r2SCAN ΔSCF on r2SCAN+rVV10 geometries run on clean Cu(111) surface, surface Cu atom (bonded to 9 Cu, and to Mo of the adsorbate; level with the adsorbate-free surface's top heavy atom) beside the adsorbed product of the step MoCl4* → MoCl3* + Cl* (earlier: MoCl5 dissociates at its bond to Cl), surface concentration Γ = 1.14 nm⁻² (remark: its lab check passed, but had no case like this; the product may have lower forms) finished: binding energy of the Cu 2p3/2 photoemission line (zero at the Fermi level, calibrated using one measured line) = 932.63 eV, copper 2p3/2 core-electron binding energy shift (ΔCEBE) from the same level in the substrate = -0.17 eV, ΔBE_initial(Cu 2p3/2) vs. substrate peak = -0.30 eV, ΔBE_final(Cu 2p3/2) vs. substrate peak = 0.13 eV
optB88-vdW//rev-vdW-DF2 run on N2H4* dissociation to 2 NH2* on Rh(111) pre-covered with 11.9 F atoms/nm², slab cell with a surface area of 1.01 nm² (remark: not checked against measurements; the layer rearranges into a higher form than its reference, and a lower one may exist) finished: ΔrE for separately adsorbed species = 0.75 eV
HISS run on sinoite (disilicon dinitride oxide), Co_Si center, spin magnetic moments of 6 and 5 μB in charge states +1 and 0, respectively (remark: the carrier changes its orbital on the way; such barriers missed their lab check, and real ones can be far lower) finished: classical barrier to hole trapping by the defect in charge state 0, from configuration-coordinate curves = 0.03 eV, ΔEb for h⁺ capture (Marcus), initial charge state 0 = 0.01 eV
r2SCAN + one-dimensional multiphonon theory with HSE06 coupling run on gallium antimonide-I, V_Sb center, spin magnetic moments of 0 and 1 μB in charge states +1 and 0, respectively (remark: one charge is never the lowest (negative U); the carrier changes its orbital on the way; one vibration describes it poorly; other routes probably dominate; such values missed their lab check badly, and real capture can be far faster) finished: σn(T = 300 K) for direct multiphonon capture of an electron at a defect of charge +1 = 1.3e-15 cm²